First-principles data

HSE06 ΔSCF on r2SCAN+rVV10 geometries run on hydroxylated (0001) surface of α-Al₂O₃ with a bridging OH density of 15.3 nm⁻², Zr atom (bonded to 4 O, and to 3 O of the surface) of intact adsorbed Zr(OMe)4, coverage 0.73 per nm² (remark: its lab check passed, but had no case like this; its calibration, in a metal, may not carry over; less sure for a transition metal in a compound) finished: core-level Zr 3d5/2 binding energy (from the vacuum level of the adsorbate-free surface, calibrated to one measured line) = 185.55 eV
HSE06 ΔSCF on r2SCAN+rVV10 geometries run on hydroxylated monoclinic ZrO₂ (-111) facet with 4.5 μ-OH groups per nm², surface Zr atom (bonded to 6 O, and to Br of the adsorbate; 1.6 Å below the adsorbate-free surface's top heavy atom) beside intact adsorbed HBr, coverage 0.75 per nm² (remark: its lab check passed, but had no case like this; its calibration, in a metal, may not carry over; at best metastable, as a reacted form is lower; less sure for a transition metal in a compound) finished: core-level Zr 3d5/2 binding energy (from the vacuum level of the adsorbate-free surface, calibrated to one measured line) = 185.90 eV
r2SCAN ΔSCF on r2SCAN+rVV10 geometries run on hydroxylated anatase TiO₂(001) surface (4.7 terminal OH/nm²), Zr atom (in Cl3Zr; bonded to 3 Cl, and to 2 O of the surface) of the adsorbed product of the step O-H* + ZrCl4 → O-ZrCl3* + HCl, coverage 0.78 per nm² (remark: its lab check passed, but had no case like this; the real surface's full reconstruction is left out; its calibration, in a metal, may not carry over; the product may have lower forms; less sure for a transition metal in a compound) finished: core-level Zr 3d5/2 binding energy (from the vacuum level of the adsorbate-free surface, calibrated to one measured line) = 187.66 eV